DFT results

reaction Rh(CH2CHCHCH)(Cp)* → Rh(Cp)* + CH2CHCHCH* on Rh(111) / RPBE//rev-vdW-DF2 (remark: this method puts whole depositions too far uphill) / energy change of the surface reaction, each species adsorbed on its own: -0.16 eV
gas-phase dissociation Al(NMe2)2 → Al(NMe2) + NMe2 / ωB97M-V//ωB97X-D3(BJ) (remark: not checked against measurements) / ΔE_diss(0 K): 1.80 eV